Simulation summary

Task: estimate the DFT-r2SCAN result for a Ga atom (bonded to 4 O; 3.58 Å from the defect) at interstitial H (charge -1; as H on metal; nearest metals In at 1.8 Å, In at 1.9 Å, Ga at 2.9 Å, Ga at 3.0 Å and Ga at 3.1 Å) in amorphous In-Ga-Zn oxide (In:Ga:Zn = 3:2:1) (remark: not checked against measurements; a learned potential made the glass; usually not the lowest form at this charge; includes a lasting rearrangement of the glass; without the cell's charged background, about 0.2 eV higher per unit of positive charge; with the core hole its sign may differ).
Answer: initial-state gallium 1s core-electron binding energy minus its mean value in the film without defects 0.39 eV and Ga 1s binding energy shift in the initial-state approximation, relative to the same atom without the defect 0.08 eV

Q: What does DFT-HSE06 give for Cd on Ga's site next to Cd on Ga's site in wurtzite GaN in P63mc (charge -1, spin 1/2, about Cs symmetry, nucleus: Ga with 4 N at 1.89 to 1.95 Å, 1.89 Å from the atom with the most spin, mean of 2 alike)?
A: The CQ(⁶⁹Ga) is 8.14 MHz, the quadrupolar asymmetry parameter ηQ is 0.89, the N↑ − N↓ in the atom's Voronoi cell is -0.005 electrons, the s-orbital spin population in the atom's PAW sphere is -0.005 electrons, the PAW-sphere p spin population of the atom is -0.010 electrons and the d-projected spin magnetization within the atom's PAW sphere is 0.008 electrons.

Q: What does DFT-PBEsol give for diffusion of S along the fcc Rh Σ5 (310)[001] symmetric tilt GB (remark: the same calculation in r2SCAN missed its lab check)?
A: The Ea along [001], with any defect formation energy included is 1.43 eV, the Ea along [1-30], with any defect formation energy included is 1.43 eV, the minimum activation energy over directions, referenced to bulk diffusion is -1.07 eV and the effective boundary activation energy with segregation, Qgb + E_seg, minus the bulk activation energy (lowest-Q direction) is -2.98 eV.

Q: What does r2SCAN on HSE06 geometries give for a C-on-O substitution next to a F-on-O substitution (C_O–F_O) in alpha-aluminum oxide (charge +1, spin 1, about C1 symmetry, nucleus: Al with 5 O at 1.82 to 2.09 Å and 1 C at 2.10 Å, 2.1 Å from the atom with the most spin) (remark: the ground state is unsure)?
A: The N↑ − N↓ in the atom's Voronoi cell is 0.049 electrons.

Q: What does BEEF-vdW on rescaled rev-vdW-DF2 geometries give for bulkward diffusion of F at tetragonal-phase MoSi₂(110) (Mo/Si termination) (1.9 F atoms/nm², from its most stable site on the surface to that 2.15 to 4.3 Å deep) (remark: not checked against measurements; the saddle leads to a state with a displaced host atom)?
A: The overall energy barrier without zero-point correction is 5.75 eV.

Q: What does DFT-PBEsol give for neodymium-doped wurtzite GaN (33.3% of cation sites) (stress-free, one quasi-random Ga32Nd16N48 cell) (remark: not checked against measurements)?
A: The static dielectric constant in the c-plane, strain-clamped is 14.16 and the κ33 (static, fixed strain) is 17.46.

Task: estimate the HSE06 on r2SCAN+rVV10 geometries result for wurtzite Al0.67Sc0.33N with Si on 4.17% of the cation sites and C on 4.17% of the anion sites (stress-free, one quasi-random Al30Sc16Si2C2N46 cell, lowest unconstrained path found for polarization reversal in 48 formula units).
Answer: computed electronic band gap (at the transition state) 3.34 eV

Q: What does HSE06 + one-dimensional multiphonon theory give for Au on Zr's site in monoclinic ZrO2 in P21/c (net spin 1 μB at charge +2 and 0 μB at charge +1, in a metastable form at charge +1) (remark: the host also self-traps holes; such values missed their lab check badly, and real capture can be far faster)?
A: The σp (direct multiphonon, 300 K, q = +1) is 9.5e-20 cm², the σp (direct multiphonon, 150 K, q = +1) is 4e-21 cm², the σp (direct multiphonon, 450 K, q = +1) is 4.7e-19 cm², the direct multiphonon hole capture coefficient at 300 K for the defect in charge state +1 is 6.1e-13 cm³/s and the activation energy of the hole capture cross section near 300 K for charge state +1 is 0.11 eV.

Task: estimate the rev-vdW-DF2 result for the band of the C-H stretch of CH bonded to two C and two Mo (the lower in wavenumber of 2 such; one mode per cell) at the reacting site after the step aniline → NHPh* + H* (aniline dissociates at a bond to H) on clean Mo(110) (1.1 nm² cell) (remark: such values missed their lab check in r2SCAN+rVV10; the product may have lower forms).
Answer: ω_harm 2820 cm-1

Task: estimate the DFT-PBEsol result for B interface diffusion at the Cu(111) ∥ β-Si₃N₄(0001) CSL interface (matched at 9:1 surface cells, rotated by 0°, Si3N4 strained by -0.3% and -0.3%) (remark: the same calculation in r2SCAN missed its lab check; an idealized interface).
Answer: energy penalty for substitutional occupancy by B relative to its most stable state there 0.00 eV and energy of B in the interstitial position above its ground-state configuration there 0.05 eV

Q: What does r2SCAN on r2SCAN+rVV10 geometries give for intact adsorbed AlCl3 on AlN(10-10) with 1 ML of OH on Al and 1 ML of H on N (1 ML = one per top-layer atom of that element) (coverage 1.08 per nm²) (remark: the surface is metastable, as it has a lower form; a bond of the surface opens)?
A: The E_vac(with adsorbate) − E_vac(without adsorbate) is 1.31 eV.

Q: What does HSE06 ΔSCF on r2SCAN geometries give for a Ga-on-As antisite defect next to an As monovacancy (Ga_As–V_As) in zinc-blende gallium(III) arsenide in F-43m (charge -1, atom: Ga with 4 Ga at 2.34 to 2.42 Å, part of the defect) (remark: such values missed their lab check, which had only other elements; one k-point can split like atoms by about 0.3 eV)?
A: The Ga 2p XPS chemical shift relative to the defect-free host is -1.85 eV.

Task: estimate the harmonic transition-state theory on optB88-vdW//rev-vdW-DF2 result for the surface reaction HCOOH* → HCO* + OH* on Ru(10-15) precovered with 1.8 (EtCp)/nm² (1.69 nm² cell) (remark: the same calculation in rev-vdW-DF2 missed its lab check on clean surfaces' barriers).
Answer: common logarithm of the rate constant of the back reaction in s⁻¹ per site, at 300 °C and unit coverages 1.5

Q: What does DFT-r2SCAN give for the recoil ejection of O from the surface of bare hexagonal La2O3(0001) (kick along the outward normal to the O atom, which has 3 O-La bonds to the surface and is outermost, 1.20 nm² cell at 0 K)?
A: The mean d_O-La to the surface prior to the kick is 2.35 Å, the Bader effective charge of the struck oxygen atom before momentum transfer is -1.37 e and the average net atomic charge (Bader) per La atom bonded to it before the recoil is applied is 2.09 e.

Q: What does HSE06 on r2SCAN geometries give for an O atom (bonded to 4 Zn; 3.02 Å from the defect) at an O vacancy (charge +2; the missing O was bonded to 1 Ga and 2 Zn; nearest metals Ga at 1.9 Å, Zn at 2.6 Å, Zn at 3.0 Å, Ga at 3.0 Å and Zn at 3.6 Å) in amorphous Ga-Zn oxide (Ga:Zn = 1:2) (remark: such values missed their lab check; a learned potential made the glass)?
A: The oxygen-17 quadrupolar coupling C_Q is -1.28 MHz.

Task: estimate the DFT-HSE06 result for a Be-on-Ga substitution next to an In-on-Ga substitution (Be_Ga–In_Ga) in beta-gallium(III) oxide in C2/m (charge +1, spin 1, on the Ga site with 4 O at a mean 1.84 Å and the Ga site with 6 O at a mean 2.00 Å, about C1 symmetry, nucleus: O with 1 Be at 1.76 Å, 1 Ga at 2.16 Å and 1 In at 2.26 Å, with the most spin).
Answer: principal component of A(¹⁷O) with the smallest absolute value 33.9 MHz, oxygen-17 hyperfine interaction tensor eigenvalue with the middle absolute value 39.6 MHz, ¹⁷O principal hyperfine coupling constant (largest in magnitude) -158 MHz and core-polarization contribution to the ¹⁷O isotropic hyperfine coupling constant 57.9 MHz

Task: estimate the RPBE on rescaled r2SCAN geometries result for a free-standing 1.3 nm thick (110) film of scandium trialuminide in Pm-3m (9 atomic layers, both faces Al-terminated, with 4.2 Cl atoms/nm² adsorbed in an ordered layer on the top face, 300 K, current along [1-10]) (remark: not checked against measurements).
Answer: width-normalized ballistic conductance 8.13 G₀/nm, ballistic conductance per unit cross-sectional area 0.479 ×10¹⁵ S/m², specific ballistic conductance (G/A) divided by its bulk value 0.852, conductivity relative to bulk at the same constant relaxation time 0.516 and ballistic conductance ratio G/G_clean (same crystallographic direction) 1.10

Q: What does DFT-PBEsol give for Ruddlesden-Popper Sr5Ti4O13 ((001) film clamped to the lattice of LaNiO3, space group Ccce, the ideal Ruddlesden-Popper cell's axes a ≤ b, single domain at 0 K and fixed strain) (remark: the same calculation in r2SCAN+rVV10 missed its lab check)?
A: The relative permittivity normal to the film between −1 and +1 MV/cm is 83.8, the field-induced polarization perpendicular to the film at 1 MV/cm is 7.33 μC/cm² and the energy density ∫E dP on charging to 1 MV/cm along the surface normal is 3.56 J/cm³.

Task: estimate the LC-ωPBE-D3(BJ)/SMD//B3LYP-D4 result for F⁻-induced Si–O bond scission in the SiGe model cluster Si(GeH₃)₃-OH in water (3 further explicit waters, etchant at 1 mol/L, associative path) (remark: this method missed its lab check; the change with temperature is unreliable).
Answer: log10(k_Eyring/s⁻¹) per bond at 80 °C with 1 mol/L etchant -2.7

Task: estimate the B3LYP-D4/C-PCM result for the third transition state in the aqueous cleavage of the Si-Si bond of SiF3-SiH2CH3 (a cluster model of carbon-doped silicon) by water (3 further explicit waters, in pure water, associative path; at this point: Si-Si breaks and H transfer).
Answer: length of the Si–Si bond to the leaving group 2.890 Å and abs(ν_imag) 1140 cm-1

Q: What does ωB97M-V/SMD//B3LYP-D4 give for Si-H bond cleavage in Si(SiH₃)₃-H (Si cluster model) by aqueous F⁻ (6 further explicit waters, etchant at 1 mol/L, associative path) (remark: this method missed its lab check)?
A: The relative Gibbs energy of the pre-reactive complex (25 °C, separated reactants as zero) is 21.9 kJ mol⁻¹, the ΔG‡(TS1) vs. separated reactants (Si–F formation, 25 °C) is 55.5 kJ mol⁻¹, the relative Gibbs energy of the intermediate adduct (25 °C, separated reactants taken as zero) is 52.2 kJ mol⁻¹, the Gibbs free energy of TS2 (Si–H bond cleavage with H transfer) relative to the separated reactants at 25 °C is 117.4 kJ mol⁻¹ and the ΔG(separated reactants → product complex) at 25 °C is -3.0 kJ mol⁻¹.

Q: What does G0W0@ωB97X-D3(BJ)//ωB97X-D3(BJ) give for gaseous Co(EtCp)(OH) (name: (ethylcyclopentadienyl)(hydroxo)cobalt) (remark: not checked against measurements)?
A: The ionisation energy of occupied level 19, counted from the highest, degenerate levels grouped is 13.5 eV, the ionisation energy of occupied level 20, counted from the highest, degenerate levels grouped is 13.6 eV, the ionisation energy of occupied level 21, counted from the highest, degenerate levels grouped is 13.8 eV, the ionisation energy of occupied level 22, counted from the highest, degenerate levels grouped is 13.8 eV, the ionisation energy of occupied level 23, counted from the highest, degenerate levels grouped is 13.9 eV and the ionisation energy of occupied level 24, counted from the highest, degenerate levels grouped is 13.9 eV.

Task: estimate the r2SCAN molecular dynamics result for one impact of a neutral 25 eV Ar atom on SiO₂(101) (α-cristobalite) with single silanols at 4.9 nm⁻² (incident along the normal, on a line that passes 0.60 Å from H 0.1 Å above the top and 1.31 Å from O 0.3 Å below the top, slab at 0 K) (remark: one trajectory, not a mean).
Answer: largest depth attained by Ar along the inward normal from the uppermost host atom (negative above it) 4.13 Å, r_min(projectile–H) over the trajectory 1.51 Å, r_min(projectile–O) over the trajectory 1.89 Å and r_min(projectile–Si) over the trajectory 2.34 Å

Task: estimate the DFT-HSE06 result for Cl on O's site next to Zn on Cu's site in Cu2O in Pn-3m (in its lowest form at each charge) (remark: not checked against measurements).
Answer: lowest principal value of the force dipole tensor at defect charge q = 0 (positive when it dilates the crystal) 1.7 eV, P2 (q = 0), elastic dipole tensor eigenvalue with P1 ≤ P2 ≤ P3 (positive for expansion) 5.2 eV and maximum eigenvalue of the elastic dipole tensor Pij for q = 0 (positive = expansive) 9.6 eV